First-principles data

hexagonal tungsten carbide (P6̄m2, No. 187), WC-type, uniaxial tension along [101̄1], other stress components relaxed / DFT-r2SCAN / W-C bond length (most elongated bond of this type) under a tensile strain of 12.5%: 2.554 angstrom / W-C bond length (most elongated bond of this type) under a tensile strain of 13.8%: 2.610 angstrom / W-C bond length (most elongated bond of this type) under a tensile strain of 15%: 2.664 angstrom